crystal	space group	system	method	band gap calculated using HSE06 with 10% Hartree–Fock exchange [eV]
VNbBa2O6	I4/mmm, tetragonal	share: 10	HSE06 with 10% exact exchange	0.12